Calculated properties

Crystal  Case  Theory  Remark  Result
(110) surface of ZnF₂  ligand transfer F* + Si(CH3)4 → CH3* + SiF(CH3)3, which hands CH3 to a top Zn atom (originally bonded to 5 F), lateral cell area of 1.65 nm²  transition-state theory on r²SCAN+rVV10  this method missed its lab check on barriers  log10 of the surface reaction rate constant in s⁻¹ at 150 °C, from the adsorbed state -8.1; log10 of the surface reaction rate constant in s⁻¹ at 250 °C, from the adsorbed state -4.0; log10 of the surface reaction rate constant in s⁻¹ at 350 °C, from the adsorbed state -1.3
silicon (001)-2x1 passivated with chlorine except at the sites involved  reaction SiH3Cl(g) → SiH3* + Cl* (dissociative adsorption) at the two atoms of one dimer (bare Si and bare Si), periodic cell with a 2.36 nm² cross section  transition-state theory on rev-vdW-DF2//r²SCAN+rVV10  r2SCAN+rVV10 missed its lab check on barriers  base-10 logarithm of the forward reaction rate constant (s⁻¹) from the adsorbed complex at 1000 °C 11.3